First-principles data

Compound; Space group; System; experiment; Functional; Remark; Surface formation energy [J m-2]
wurtzite InP; P63mc; (10-10) surface, 14.6 Å film; InP (F-43m): surface energy 0.86 J/m² (single crystal, (110) face, indentation bend fracture); PET-MAD-S 1.6 (machine-learned potential); -; 0.63
PtBiTe(001) surface; #198; 10.2 Å film; -; GGA-PBE; -; 0.37
TaSiC₂(112̄0) surface; #156; 9.7 Å film; -; GGA-PBEsol; doubtful: it includes the strain energy of another functional's geometry; 2.06
Fe4Ni; C2/m; (100) surface, 11.6 Å film; -; MEAM (force field); -; 2.30
hcp zirconium(112̄0) surface; -; 6.4 Å film; Zr (α (hcp), P63/mmc): mean surface energy 1.9 J/m²; MACE-MPA-0 (machine-learned potential); doubtful: the cells may differ in a second way, such as a distortion that only some of them made, so their differences needn't come from the stated change; 1.59
ZrWC₂(112̄0) surface; #187; 6.2 Å film; -; r²SCAN; -; 3.29
marcasite-type nickel diantimonide(010) surface; -; 9.6 Å film; -; LDA; -; 1.02
TiZrCN(110) surface; #123; 9.0 Å film; -; r2SCAN+rVV10; doubtful: it includes the strain energy of another functional's geometry; 1.57
FeCoPd₂(110) surface; #47; 4.4 Å film; -; r²SCAN; doubtful: it includes the strain energy of another functional's geometry; 1.68
cristobalite silica(001) surface; #92; 5.2 Å film; SiO2 (amorphous): mean surface energy 0.27 J/m² (surface enthalpy); GGA-PBEsol; -; 2.04
InBi; F-43m; (110) surface, 7.3 Å film; -; WC; -; 0.37
LaRhGe₃(100) surface; #107; 8.9 Å film; -; optB88-vdW; doubtful: it includes the strain energy of another functional's geometry; 1.07
PbSnS₂(100) surface; #12; 8.2 Å film; -; GGA-PBE; -; 0.21
alpha-cristobalite-like carbon dioxide(100) surface; #92; 9.9 Å film; -; r²SCAN; -; 0.13
tetragonal lanthanum dicarbide(001) surface; #139; 13.1 Å film; -; PBE+D3; doubtful: it includes the strain energy of another functional's geometry; 1.01
NiCu₂(110) surface; #225; 11.4 Å film; -; GGA-PBEsol; -; 1.49
LiLaBi2; P4/nmm; (100) surface, 6.8 Å film; -; r²SCAN; doubtful: it includes the strain energy of another functional's geometry; 0.96
PbCa₂F₆(101̄0) surface; #164; 6.8 Å film; -; PET-MAD-S 1.6+D3(BJ) (machine-learned potential); -; 0.82
W₂MoGe₂Si₄(010) surface; #44; 14.7 Å film; -; PET-OMAD-S (machine-learned potential); -; 2.37
eta-Hf₃N₂(112̄0) surface; -; 11.2 Å film; -; SevenNet-l3i5 (machine-learned potential); -; 1.61
MgPbSSe(112̄0) surface; #160; 8.1 Å film; -; PET-OMat-S (machine-learned potential); -; 0.29
ordered MgS₀.₅Se₀.₅(112̄0) surface; #160; 4.1 Å film; -; GGA-PBE; -; 0.41
Al₃PAs₂(010) surface; #9; 17.9 Å film; -; GGA-PBE; doubtful: it includes the strain energy of another functional's geometry; 0.83
CdZnSe2; P3m1; (11-20) surface, 8.4 Å film; -; Stillinger-Weber (force field); -; 0.83